According to r²SCAN, a Ga atom (bonded to 5 O; 3.24 Å from the defect) at interstitial H (charge -1; as a hydroxyl; nearest metals In at 2.5 Å, In at 2.7 Å, Ga at 2.9 Å, In at 3.0 Å and Ga at 3.0 Å) in underdense amorphous InGaZnO4 of density 5.53 g/cm³ (remark: such values missed their lab check; a learned potential made the glass; it may ionize in a larger cell; metals trap two of the electrons, and in HSE06 such forms are almost never as stable as charge +1; the sign means little, as η is near 1) has a quadrupole coupling C_Q of ⁷¹Ga of 5.9 MHz and a field-gradient asymmetry η of 0.98.

At the HSE06 on r2SCAN geometries level, a Ga atom (bonded to 5 O; 3.44 Å from the defect) at an O vacancy holding one H (charge -1; as H on metal; the missing O was bonded to 3 Ga; nearest metals Ga at 1.8 Å, Ga at 1.9 Å, Ga at 2.3 Å, Zn at 3.1 Å and Zn at 3.2 Å) in amorphous gallium zinc oxide with an atomic Ga:Zn ratio of 1:1 (remark: such values missed their lab check; a learned potential made the glass; metals trap two of the electrons, and in HSE06 such forms are almost never as stable as charge +1) shows a quadrupole coupling C_Q of ⁷¹Ga of 15.5 MHz.

At the r²SCAN level, a Ga atom (bonded to 4 O; to 5 O without the defect; 3.21 Å from the defect) at an O vacancy (charge 0; the missing O was bonded to 3 Ga; nearest metals Ga at 1.7 Å, Ga at 1.9 Å, Ga at 3.1 Å, Ga at 3.2 Å and Ga at 3.7 Å) in Ga2O3 in the amorphous state (remark: such values missed their lab check; a learned potential made the glass; includes a lasting rearrangement of the glass) shows a quadrupole coupling C_Q of ⁷¹Ga of -15.9 MHz and a field-gradient asymmetry η of 0.88.

At the LAK on r2SCAN geometries level, a Ga atom (bonded to 4 O; 3.21 Å from the defect) at interstitial H (charge +1; as a hydroxyl; nearest metals Ga at 2.4 Å, Zn at 2.5 Å, Ga at 2.9 Å, In at 3.0 Å and In at 3.0 Å) in amorphous mixed oxide of indium, gallium and zinc in the atomic proportions 1:3:2 (remark: such values missed their lab check; a learned potential made the glass) shows a quadrupole coupling C_Q of ⁷¹Ga of 9.8 MHz.

At the HSE06 on r2SCAN geometries level, a Ga atom (bonded to 4 O at 1.82 to 1.87 Å) (the higher in coupling of 2 such) in amorphous indium gallium oxide with an atomic In:Ga ratio of 1:5 (defect-free, quenched sample 2) (remark: such values missed their lab check; a learned potential made the glass) shows a quadrupole coupling C_Q of ⁷¹Ga of 21.9 MHz.

At the r²SCAN level, a Ga atom (bonded to 5 O; 3.62 Å from the defect) at an O vacancy (charge +2; the missing O was bonded to 1 In and 3 Zn; nearest metals Zn at 2.2 Å, In at 2.4 Å, Zn at 2.8 Å, Ga at 3.0 Å and Zn at 3.0 Å) in amorphous In-Ga-Zn oxide (In:Ga:Zn = 1:3:6) (remark: such values missed their lab check; a learned potential made the glass) shows a quadrupole coupling C_Q of ⁷¹Ga of -20.1 MHz and a field-gradient asymmetry η of 0.63.

At the r²SCAN level, a Ga atom (bonded to 5 O; 3.97 Å from the defect) at an O vacancy holding two H (charge 0; as two H on metals; the missing O was bonded to 4 Ga; nearest metals Ga at 1.6 Å, Ga at 2.1 Å, Ga at 2.3 Å, Ga at 2.3 Å and Ga at 3.2 Å) in amorphous indium gallium oxide with an atomic In:Ga ratio of 1:2 (remark: such values missed their lab check; a learned potential made the glass) shows a quadrupole coupling C_Q of ⁷¹Ga of -18.4 MHz and a field-gradient asymmetry η of 0.67.